Simulation summary

| Formula | System | Theory | Remark | Result |
|---|---|---|---|---|
| pristine Cu(111) | reaction Ru(EtCp)(NC4H4) → C11H12NRu* + H* (by C-H scission; Ru(EtCp)(NC4H4) = (ethylcyclopentadienyl)(pyrrolyl)ruthenium) at a full inhibitor layer of aniline (bound by aniline → C6H6N* + ½ H2; 5.4 per nm²), less one molecule per cell,, surface cell area 1.48 nm², p = 10 Pa | transition-state theory on rev-vdW-DF2//r2SCAN+rVV10 | not checked against measurements; the top may be a constrained point on the way into the layer; with estimated vibrations | Arrhenius activation energy of the reaction from the adsorbed state (250 °C) 2.32 eV; log10 of the rate constant of the reaction from the adsorbed state in s⁻¹ (250 °C) -8.7; log10 of the reverse rate constant in s⁻¹ (250 °C) 8.2; log10 of the reaction probability per collision (250 °C) -22.6 |
| amorphous HfO<sub>2</sub> (6.7 OH per nm²) with Mo(NtBu)2(NMe2)2 chemisorbed at a surface O-H site as O-Mo(NtBu)2(NMe2)* after loss of one dimethylamine molecule | reaction Mo(NtBu)2(NMe2)* + H2 → MoH(NtBu)(NHtBu)(NMe2)*, surface cell area 2.39 nm², p = 10 Pa | transition-state theory on r2SCAN+rVV10 | not checked against measurements; one patch of a glass that a learned potential made; other bonds change too; the reference surface relaxed to a lower form; with estimated vibrations | Arrhenius activation energy of the reaction from the adsorbed state (250 °C) 1.27 eV; log10 of the prefactor of the reaction from the adsorbed state in s⁻¹ (250 °C) 10.2; log10 of the rate constant of the reaction from the adsorbed state in s⁻¹ (250 °C) -2.0; log10 of the reverse rate constant in s⁻¹ (250 °C) 2.7; log10 of the forward rate per site in s⁻¹, ignoring the reverse reaction (250 °C) -9.7 |
| bare TiN(100) slab | reaction Mn(iPr-amd)2 → Mn(iPr-amd)* + iPr-amd* (Mn(iPr-amd)2 = bis(N,N'-diisopropylacetamidinato)manganese), surface cell area 1.78 nm², p = 10 Pa | transition-state theory on rev-vdW-DF2//r2SCAN+rVV10 | this method missed its lab check on sticking probabilities; from a constrained structure, not a true saddle; with estimated vibrations | Arrhenius activation energy of the reaction from the adsorbed state (250 °C) 0.99 eV; log10 of the rate constant of the reaction from the adsorbed state in s⁻¹ (250 °C) 5.4; log10 of the reverse rate constant in s⁻¹ (250 °C) -0.2; log10 of the forward rate per site in s⁻¹, ignoring the reverse reaction (250 °C) 4.1 |
| amorphous MoO3 with 4.1 OH per nm² (a model of molybdenum's native oxide), carrying the product of O-H* + Mo(NMe2)4 → O-Mo(NMe2)3* + HNMe2 | reaction Mo(NMe2)3* + H2 → MoH(NMe2)2* + HNMe2, surface cell area 1.46 nm², p = 10 Pa | transition-state theory on HSE06-D3(BJ)//r2SCAN+rVV10 | not checked against measurements; a spin crossing wasn't calculated; includes a rearrangement of the surface; its electronic state is in doubt; one patch of a glass that a learned potential made; the precursor's own reaction is doubtful | Arrhenius activation energy of the reaction from the adsorbed state (250 °C) 0.95 eV; log10 of the rate constant of the reaction from the adsorbed state in s⁻¹ (250 °C) 3.2 |
| α-cristobalite SiO2(101) with 4.9 OCH3 per nm² | reaction Mo(CO)6 → Mo(CO)5* + CO, 1.63 nm² cell, gas at 10 Pa | transition-state theory on r2SCAN+rVV10 | this method missed its lab check on sticking probabilities; a lower, reacted state exists | Arrhenius activation energy of the reaction from the adsorbed state (250 °C) 1.31 eV; log10 of the prefactor of the reaction from the adsorbed state in s⁻¹ (250 °C) 12.8; log10 of the rate constant of the reaction from the adsorbed state in s⁻¹ (250 °C) 0.1; log10 of the reverse rate constant in s⁻¹ (250 °C) 9.5; log10 of the reaction probability per collision (250 °C) -12.9 |
| β-Si3N4(0001) with 6.0 OH and 6.0 NH per nm² | reaction O-H* + Mo(PhEt)2 → O-Mo(PhEt)(PhEt·H)* (Mo(PhEt)2 = bis(ethylbenzene)molybdenum), 1.50 nm² cell, gas at 10 Pa | transition-state theory on r2SCAN+rVV10 | this method missed its lab check on sticking probabilities; a lower path may exist; the slab has a lower form | Arrhenius activation energy of the reaction from the adsorbed state (250 °C) 1.53 eV; log10 of the prefactor of the reaction from the adsorbed state in s⁻¹ (250 °C) 12.8; log10 of the rate constant of the reaction from the adsorbed state in s⁻¹ (250 °C) -1.9; log10 of the reverse rate constant in s⁻¹ (250 °C) 4.6; log10 of the forward rate per site in s⁻¹, ignoring the reverse reaction (250 °C) -8.2 |
| a-Al<sub>2</sub>O<sub>3</sub> slab with 7.2 surface OH per nm² | reaction O-H* + InMe3 → O-InMe2* + CH4 (InMe3 = trimethylindium) at a full inhibitor layer of (dimethylamino)trimethylsilane (bound by SiMe3(NMe2) + H* → SiC3H9* + C2H7N; 2.7 per nm²), less one molecule per cell,, surface cell area 1.11 nm², p = 10 Pa | transition-state theory on HSE06-D3(BJ)//r2SCAN+rVV10 | not checked against measurements; one patch of a glass that a learned potential made; the slab has a lower form; with estimated vibrations | Arrhenius activation energy of the reaction from the adsorbed state (250 °C) 0.88 eV; log10 of the rate constant of the reaction from the adsorbed state in s⁻¹ (250 °C) 4.7; log10 of the reverse rate constant in s⁻¹ (250 °C) -7.2; Arrhenius activation energy of desorption of the gaseous product (250 °C) 0.28 eV; log10 of the rate constant of desorption of the gaseous product in s⁻¹ (250 °C) 12.0; log10 of the reaction probability per collision (250 °C) -2.5 |
| pristine Mo(110) | reaction Al(iBu)3 → Al(iBu)2* + iBu* (Al(iBu)3 = triisobutylaluminium) at a full inhibitor layer of aniline (bound by aniline → C6H6N* + ½ H2; 2.6 per nm²), less one molecule per cell,, surface cell area 1.54 nm², p = 10 Pa | transition-state theory on optB88-vdW//r2SCAN+rVV10 | not checked against measurements; with estimated vibrations | Arrhenius activation energy of the reaction from the adsorbed state (250 °C) 0.40 eV; log10 of the rate constant of the reaction from the adsorbed state in s⁻¹ (250 °C) 8.0; log10 of the reverse rate constant in s⁻¹ (250 °C) 8.6; log10 of the forward rate per site in s⁻¹, ignoring the reverse reaction (250 °C) 4.2 |
| amorphous Ta<sub>2</sub>O<sub>5</sub> surface with an OH density of 4.7 nm⁻² and chemisorbed O-Ru(EtCp)* formed when Ru(EtCp)(dmpd) reacts at O-H* and releases Hdmpd | reaction Ru(EtCp)* + H2 → RuH(EtCp)* + H* (with that H on an atom that held the fragment), surface cell area 1.27 nm², p = 10 Pa | transition-state theory on rev-vdW-DF2//r2SCAN+rVV10 | not checked against measurements; a bond of the adsorbed molecule is much longer than in the gas; one patch of a glass that a learned potential made; the precursor's own reaction is doubtful; the slab has a lower form | Arrhenius activation energy of the reaction from the adsorbed state (250 °C) 1.14 eV; log10 of the rate constant of the reaction from the adsorbed state in s⁻¹ (250 °C) 2.0; log10 of the forward rate per site in s⁻¹, ignoring the reverse reaction (250 °C) -5.5 |
| bare Ru(10-10) | reaction Hf(NMe2)4 → C8H23HfN4* + H* (by C-H scission; Hf(NMe2)4 = tetrakis(dimethylamido)hafnium) at a full inhibitor layer of (dimethylamino)trimethylsilane (bound by SiMe3(NMe2) → SiC5H14N* + ½ H2; 2.2 per nm²), 0.92 nm² cell, gas at 10 Pa | transition-state theory on rev-vdW-DF2//r2SCAN+rVV10 | not checked against measurements; crowded by its periodic images; its electronic state is in doubt; r2SCAN+rVV10's magnetism here may be an artefact; with estimated vibrations | Arrhenius activation energy of the reaction from the adsorbed state (250 °C) 0.71 eV; log10 of the rate constant of the reaction from the adsorbed state in s⁻¹ (250 °C) 1.6 |
| Si(100)-(2×1), with one H on each dimer atom, carrying the product of Ru(dmbd)(CO)3 → Ru(dmbd)(CO)2* + CO | reaction Ru(dmbd)(CO)2* + H2 → RuH(CO)2(dmbd·H)* (and then RuC8H12O2 leaves to the gas), surface cell area 1.18 nm², p = 10 Pa | transition-state theory on HSE06-D3(BJ)//r2SCAN+rVV10 | not checked against measurements; an approximate top, which may be no true saddle | Arrhenius activation energy of the reaction from the adsorbed state (250 °C) 1.46 eV; log10 of the rate constant of the reaction from the adsorbed state in s⁻¹ (250 °C) -1.3; log10 of the reverse rate constant in s⁻¹ (250 °C) 4.7; log10 of the reaction probability per collision (250 °C) -13.9 |
| pristine W(110) | reaction [C6H5O]* + HfCl4 → Cl* + [C6H5O]HfCl3* at a full inhibitor layer of phenol (bound by phenol → C6H5O* + ½ H2; 2.7 per nm²), surface cell area 1.48 nm², p = 10 Pa | transition-state theory on rev-vdW-DF2//r2SCAN+rVV10 | not checked against measurements; from a constrained structure, not a true saddle; the top may be a constrained point on the way into the layer; with estimated vibrations | Arrhenius activation energy of the reaction from the adsorbed state (250 °C) 0.22 eV; log10 of the rate constant of the reaction from the adsorbed state in s⁻¹ (250 °C) 11.2; log10 of the reverse rate constant in s⁻¹ (250 °C) 5.3; log10 of the forward rate per site in s⁻¹, ignoring the reverse reaction (250 °C) 2.8 |
| bare C54-TiSi2(001) | reaction C2H5O* + H2O → EtOH + OH* at a full inhibitor layer of ethanol (bound by EtOH → C2H5O* + H*; 5.1 per nm²), 1.57 nm² cell, gas at 10 Pa | transition-state theory on r2SCAN+rVV10 | this method missed its lab check on layers' densities and losses; a barrierless path may exist; the reference surface relaxed to a lower form; the saddle may be that of another motion; the slab has a lower form; the surface rearranged as it relaxed | Arrhenius activation energy of the reaction from the adsorbed state (250 °C) 0.16 eV; log10 of the prefactor of the reaction from the adsorbed state in s⁻¹ (250 °C) 12.1; log10 of the rate constant of the reaction from the adsorbed state in s⁻¹ (250 °C) 10.5; log10 of the reaction probability per collision (250 °C) -4.2 |
| (0001) face of 4H-SiC with a single hydrogen atom on every outermost silicon | reaction Si-H* + MoCl5 → Si-Cl* + MoHCl4, surface cell area 0.98 nm², p = 10 Pa | transition-state theory on rev-vdW-DF2//r2SCAN+rVV10 | this method missed its lab check on sticking probabilities; on the hexagonally stacked one of this polytype's two terraces | Arrhenius activation energy of the reaction from the adsorbed state (250 °C) 1.35 eV; log10 of the rate constant of the reaction from the adsorbed state in s⁻¹ (250 °C) -1.1; log10 of the reverse rate constant in s⁻¹ (250 °C) -3.6; log10 of the reaction probability per collision (250 °C) -15.4 |
| pristine Co(0001) | reaction Ru(EtCp)(NC4H4) → C11H12NRu* + H* (by C-H scission; Ru(EtCp)(NC4H4) = (ethylcyclopentadienyl)(pyrrolyl)ruthenium), surface cell area 0.84 nm², p = 10 Pa | transition-state theory on rev-vdW-DF2//r2SCAN+rVV10 | this method missed its lab check on sticking probabilities; a higher saddle may lie on the way; crowded by its periodic images; the adsorbed molecule has a nearly broken bond | Arrhenius activation energy of the reaction from the adsorbed state (250 °C) 1.14 eV; log10 of the rate constant of the reaction from the adsorbed state in s⁻¹ (250 °C) 1.9 |
| bare NiSi(010), in the setting Pnma, whose b is the shortest axis | reaction Ru(EtCp)2 → C14H17Ru* + H* (by C-H scission; Ru(EtCp)2 = bis(ethylcyclopentadienyl)ruthenium) at a full inhibitor layer of butanethiol (bound by BuSH → C4H9S* + H*; 4.4 per nm²), 1.13 nm² cell, gas at 10 Pa | transition-state theory on optB88-vdW//r2SCAN+rVV10 | not checked against measurements; a surface atom is drawn up, over an unknown barrier; from a constrained structure, not a true saddle; the slab has a lower form; with estimated vibrations | Arrhenius activation energy of the reaction from the adsorbed state (250 °C) 3.92 eV; log10 of the rate constant of the reaction from the adsorbed state in s⁻¹ (250 °C) -24.7; log10 of the reaction probability per collision (250 °C) -33.9 |
| amorphous WO<sub>3</sub> with an OH density of 4.1 nm⁻², as a model of native W oxide | reaction O-H* + Mo(cht)(CO)3 → O-Mo(CO)3(cht·H)* (Mo(cht)(CO)3 = tricarbonyl(cycloheptatriene)molybdenum), surface cell area 1.46 nm², p = 10 Pa | transition-state theory on HSE06-D3(BJ)//r2SCAN+rVV10 | r2SCAN+rVV10 missed its lab check on sticking probabilities; a lower path may exist; one patch of a glass that a learned potential made | Arrhenius activation energy of the reaction from the adsorbed state (250 °C) 0.65 eV; log10 of the rate constant of the reaction from the adsorbed state in s⁻¹ (250 °C) 6.3; log10 of the reverse rate constant in s⁻¹ (250 °C) 2.9; log10 of the forward rate per site in s⁻¹, ignoring the reverse reaction (250 °C) -0.8 |
| amorphous TiO<sub>2</sub> (4.1 OH/nm²) after O-H* + RuCp2 → O-Ru(C<sub>5</sub>H<sub>5</sub>)* + CpH | reaction Ru(C5H5)* + H2 → RuH(C5H5)* + H* (with that H on an atom that held the fragment), surface cell area 1.46 nm², p = 10 Pa | transition-state theory on rev-vdW-DF2//r2SCAN+rVV10 | not checked against measurements; a lower path may exist; includes a rearrangement of the surface; one patch of a glass that a learned potential made | Arrhenius activation energy of the reaction from the adsorbed state (250 °C) 0.97 eV; log10 of the rate constant of the reaction from the adsorbed state in s⁻¹ (250 °C) 3.5; log10 of the forward rate per site in s⁻¹, ignoring the reverse reaction (250 °C) -4.4 |
| Cu<sub>2</sub>O(100) with a bridging-OH density of 5.6 nm⁻² (copper native-oxide model), holding the O-WF<sub>5</sub>* left when WF<sub>6</sub> reacts with O-H* and releases HF | reaction WF5* + H2 → WHF4* + HF, surface cell area 1.43 nm², p = 10 Pa | transition-state theory on r2SCAN+rVV10 | not checked against measurements; the path was followed in a higher electronic state | Arrhenius activation energy of the reaction from the adsorbed state (250 °C) 1.55 eV; log10 of the prefactor of the reaction from the adsorbed state in s⁻¹ (250 °C) 10.1; log10 of the rate constant of the reaction from the adsorbed state in s⁻¹ (250 °C) -4.8; log10 of the reverse rate constant in s⁻¹ (250 °C) 9.2; Arrhenius activation energy of desorption of the gaseous product (250 °C) 0.49 eV; log10 of the prefactor of desorption of the gaseous product in s⁻¹ (250 °C) 15.1 |
| pristine Pt(111) | reaction MoO2Cl2 → MoO2Cl* + Cl* at a full inhibitor layer of pyridine (bound by pyridine → C5H4N* + ½ H2; 4.2 per nm²), less one molecule per cell,, surface cell area 1.67 nm², p = 10 Pa | transition-state theory on r2SCAN+rVV10 | not checked against measurements; with estimated vibrations | Arrhenius activation energy of the reaction from the adsorbed state (400 °C) 0.10 eV; log10 of the prefactor of the reaction from the adsorbed state in s⁻¹ (400 °C) 13.2; log10 of the rate constant of the reaction from the adsorbed state in s⁻¹ (400 °C) 12.5; log10 of the reverse rate constant in s⁻¹ (400 °C) 11.2; log10 of the forward rate per site in s⁻¹, ignoring the reverse reaction (400 °C) 4.2 |